Simulation summary

Formula  Space group  System  Method  Result
Co3Ga2Sr  P6/mmm  -  PBEsol+SOC  theoretical band gap 0.00 eV
NiSe2  P-3m1  +2.4% biaxial strain parallel to (0001), zero out-of-plane strain  vdW-DF-cx  lowest optical phonon at the zone centre (negative if imaginary) 116.3 cm⁻¹
CHf5Zr  Cm  -  PBEsol  density of states within about 0.4 eV of the Fermi level 0.854 states/eV per atom; shear modulus (Hill average) 67.42 GPa; Young's modulus (Hill average) 170.9 GPa; highest zone-centre vibration of the computed cell 572.5 cm⁻¹; energy of mixing from Hf6C and Zr6C in the P-31m structure 0.673 meV/atom; Poisson's ratio (Hill average) 0.267
HfRuCoZn  F-43m  on the lattice of HfRuCoAl  PBEsol+SOC  density of states within about 0.2 eV of the Fermi level 1.014 states/eV per atom; largest spin moment on one atom 0.001 μB